r2SCAN+rVV10 gives a Cl atom (bonded to 2 Zr of the surface) of reacted SiMe3Cl (split into C3H9Si (on O) and Cl (on Zr)) on ZrO2(-111) (monoclinic, clean surface) (adsorption density 0.75 nm⁻²) (remark: other products may be lower) a smallest r(Cl–Zr) to a substrate atom of 2.58 angstrom, a max. Cl-Zr bond length (adsorbate-substrate) of 3.12 angstrom and a height z (z = 0 at the top heavy atom of the adsorbate-free surface) of 0.9 angstrom.